Simulation summary

Crystal & Space group & observed & Functional & Result \\
\hline
Cd$_2$ZnTe$_3$ & Cc & - & Boltzmann equation in r2SCAN+rVV10 & wave-like tunneling fraction of the lattice thermal conductivity at 300 K from the Boltzmann transport equation with r2SCAN 3.04 %; lattice thermal conductivity anisotropy ratio κ$_{max}$/κ$_{min}$ at 300 K (BTE, r2SCAN) 1.14; lowest directional κ$_L$ at 300 K (r2SCAN, phonon BTE) 3.78 W/m-K; r2SCAN BTE mode-averaged phonon linewidth normalized by frequency at 300 K 1.87 %; r2SCAN BTE lattice thermal conductivity at 300 K, averaged over x, y and z 3.97 W/m-K \\
orthorhombic MgSiN$_2$ & - & thermal conductivity 23 W/(m K) (ceramic, 300 K) & Boltzmann equation in r2SCAN & wave-like tunneling fraction of the lattice thermal conductivity at 300 K from the Boltzmann transport equation with r2SCAN 0.53 %; lattice thermal conductivity anisotropy ratio κ$_{max}$/κ$_{min}$ at 300 K (BTE, r2SCAN) 1.14; lowest directional κ$_L$ at 300 K (r2SCAN, phonon BTE) 53.60 W/m-K; r2SCAN BTE mode-averaged phonon linewidth normalized by frequency at 300 K 0.41 %; r2SCAN BTE lattice thermal conductivity at 300 K, averaged over x, y and z 58.31 W/m-K \\
Y$_3$IrO$_6$ & R$\bar{3}$ & - & Boltzmann equation in r2SCAN & wave-like tunneling fraction of the lattice thermal conductivity at 300 K from the Boltzmann transport equation with r2SCAN 4.97 %; lattice thermal conductivity anisotropy ratio κ$_{max}$/κ$_{min}$ at 300 K (BTE, r2SCAN) 1.45; lowest directional κ$_L$ at 300 K (r2SCAN, phonon BTE) 6.56 W/m-K; mean relative phonon linewidth at 300 K (r2SCAN) 1.4 %; average κ$_L$ (r2SCAN, 300 K) 8.52 W/m-K \\
K$_2$NaAlAs$_2$ & Ibam & - & Boltzmann equation in r2SCAN & wave-like tunneling fraction of the lattice thermal conductivity at 300 K from the Boltzmann transport equation with r2SCAN 5.88 %; lattice thermal conductivity anisotropy ratio κ$_{max}$/κ$_{min}$ at 300 K (BTE, r2SCAN) 2.60; lowest directional κ$_L$ at 300 K (r2SCAN, phonon BTE) 1.23 W/m-K; r2SCAN BTE mode-averaged phonon linewidth normalized by frequency at 300 K 1.68 %; average κ$_L$ (r2SCAN, 300 K) 2.17 W/m-K \\
Mg$_2$AsN$_3$ & Cmc2$_1$ & - & Boltzmann equation in r2SCAN & wave-like tunneling fraction of the lattice thermal conductivity at 300 K from the Boltzmann transport equation with r2SCAN 0.62 %; lattice thermal conductivity anisotropy ratio κ$_{max}$/κ$_{min}$ at 300 K (BTE, r2SCAN) 1.24; lowest directional κ$_L$ at 300 K (r2SCAN, phonon BTE) 39.56 W/m-K; r2SCAN BTE mode-averaged phonon linewidth normalized by frequency at 300 K 0.62 %; r2SCAN BTE lattice thermal conductivity at 300 K, averaged over x, y and z 43.26 W/m-K \\
La$_3$AlO$_6$ & Cmc2$_1$ & - & Boltzmann equation in r2SCAN & wave-like tunneling fraction of the lattice thermal conductivity at 300 K from the Boltzmann transport equation with r2SCAN 12.95 %; lattice thermal conductivity anisotropy ratio κ$_{max}$/κ$_{min}$ at 300 K (BTE, r2SCAN) 1.69; smallest principal value of the lattice thermal conductivity tensor at 300 K calculated with the r²SCAN functional 2.25 W/m-K; r2SCAN BTE mode-averaged phonon linewidth normalized by frequency at 300 K 2.50 %; r2SCAN BTE lattice thermal conductivity at 300 K, averaged over x, y and z 2.97 W/m-K \\
bixbyite Sc$_2$O$_3$ & - & thermal conductivity 16.5 W/(m K) (undoped) & Boltzmann equation in r2SCAN & wave-like tunneling fraction of the lattice thermal conductivity at 300 K from the Boltzmann transport equation with r2SCAN 8.73 %; lattice thermal conductivity anisotropy ratio κ$_{max}$/κ$_{min}$ at 300 K (BTE, r2SCAN) 1.00; lowest directional κ$_L$ at 300 K (r2SCAN, phonon BTE) 14.21 W/m-K; r2SCAN BTE mode-averaged phonon linewidth normalized by frequency at 300 K 1.15 %; average κ$_L$ (r2SCAN, 300 K) 14.2 W/m-K \\
PdCrTiO$_6$ & P4$_2$nm & - & Boltzmann equation in r2SCAN & wave-like tunneling fraction of the lattice thermal conductivity at 300 K from the Boltzmann transport equation with r2SCAN 13.09 %; r2SCAN BTE mode-averaged phonon linewidth normalized by frequency at 300 K 2.88 % \\
double perovskite Ba$_2$MgWO$_6$ & Fm$\bar{3}$m & - & Boltzmann equation in r2SCAN & wave-like tunneling fraction of the lattice thermal conductivity at 300 K from the Boltzmann transport equation with r2SCAN 4.00 %; lattice thermal conductivity anisotropy ratio κ$_{max}$/κ$_{min}$ at 300 K (BTE, r2SCAN) 1.00; lowest directional κ$_L$ at 300 K (r2SCAN, phonon BTE) 7.58 W/m-K; r2SCAN BTE mode-averaged phonon linewidth normalized by frequency at 300 K 1.60 %; average κ$_L$ (r2SCAN, 300 K) 7.58 W/m-K \\
Ca$_4$Ti$_3$SnSi$_4$O$_{20}$ & P$\bar{1}$ & - & Boltzmann equation in r2SCAN & wave-like tunneling fraction of the lattice thermal conductivity at 300 K from the Boltzmann transport equation with r2SCAN 36.00 %; lattice thermal conductivity anisotropy κ$_{max}$/κ$_{min}$ at 300 K (r2SCAN) 1.37; smallest principal value of the lattice thermal conductivity tensor at 300 K calculated with the r²SCAN functional 1.94 W/m-K; mean relative phonon linewidth at 300 K (r2SCAN) 4.2 %; r2SCAN BTE lattice thermal conductivity at 300 K, averaged over x, y and z 2.35 W/m-K \\
ordered CdTe$_{0.25}$S$_{0.75}$ & R3m & - & Boltzmann equation in r2SCAN+rVV10 & wave-like tunneling fraction of the lattice thermal conductivity at 300 K from the Boltzmann transport equation with r2SCAN 2.68 %; lattice thermal conductivity anisotropy ratio κ$_{max}$/κ$_{min}$ at 300 K (BTE, r2SCAN) 1.58; lowest directional κ$_L$ at 300 K (r2SCAN, phonon BTE) 2.70 W/m-K; r2SCAN BTE mode-averaged phonon linewidth normalized by frequency at 300 K 1.80 %; r2SCAN BTE lattice thermal conductivity at 300 K, averaged over x, y and z 3.74 W/m-K \\
beta-NaAlO$_2$ & - & - & Boltzmann equation in r2SCAN & wave-like tunneling fraction of the lattice thermal conductivity at 300 K from the Boltzmann transport equation with r2SCAN 5.77 %; lattice thermal conductivity anisotropy ratio κ$_{max}$/κ$_{min}$ at 300 K (BTE, r2SCAN) 1.42; lowest directional κ$_L$ at 300 K (r2SCAN, phonon BTE) 7.53 W/m-K; r2SCAN BTE mode-averaged phonon linewidth normalized by frequency at 300 K 1.76 %; average κ$_L$ (r2SCAN, 300 K) 8.98 W/m-K \\
SnGeO$_3$ & R$\bar{3}$ & - & Boltzmann equation in r2SCAN+rVV10 & wave-like tunneling fraction of the lattice thermal conductivity at 300 K from the Boltzmann transport equation with r2SCAN 1.36 %; r2SCAN BTE mode-averaged phonon linewidth normalized by frequency at 300 K 1.14 %; r2SCAN BTE lattice thermal conductivity at 300 K, averaged over x, y and z 20.94 W/m-K \\
AgZnGaTe$_3$ & Cm & - & Boltzmann equation in r2SCAN+rVV10 & wave-like tunneling fraction of the lattice thermal conductivity at 300 K from the Boltzmann transport equation with r2SCAN 2.00 %; lattice thermal conductivity anisotropy ratio κ$_{max}$/κ$_{min}$ at 300 K (BTE, r2SCAN) 1.36; lowest directional κ$_L$ at 300 K (r2SCAN, phonon BTE) 2.55 W/m-K; r2SCAN BTE mode-averaged phonon linewidth normalized by frequency at 300 K 2.20 %; average κ$_{lat}$ (r2SCAN+vdW, 300 K) 2.9 W/m-K \\
kesterite Ag$_2$ZnSnTe$_4$ & - & - & Boltzmann equation in r2SCAN & wave-like tunneling fraction of the lattice thermal conductivity at 300 K from the Boltzmann transport equation with r2SCAN 4.69 %; lattice thermal conductivity anisotropy ratio κ$_{max}$/κ$_{min}$ at 300 K (BTE, r2SCAN) 1.04; lowest directional κ$_L$ at 300 K (r2SCAN, phonon BTE) 1.66 W/m-K; r2SCAN BTE mode-averaged phonon linewidth normalized by frequency at 300 K 3.91 %; r2SCAN BTE lattice thermal conductivity at 300 K, averaged over x, y and z 1.70 W/m-K; r2SCAN orientationally averaged lattice thermal conductivity κ$_{lat}$ for 20 nm grains at 300 K 0.551 W/m-K \\
Sr$_3$(BO$_3$)P & P6$_3$/mmc & - & Boltzmann equation in r2SCAN & wave-like tunneling fraction of the lattice thermal conductivity at 300 K from the Boltzmann transport equation with r2SCAN 5.88 %; lattice thermal conductivity anisotropy ratio κ$_{max}$/κ$_{min}$ at 300 K (BTE, r2SCAN) 1.04; lowest directional κ$_L$ at 300 K (r2SCAN, phonon BTE) 2.93 W/m-K; r2SCAN BTE mode-averaged phonon linewidth normalized by frequency at 300 K 2.29 %; average κ$_L$ (r2SCAN, 300 K) 3.01 W/m-K \\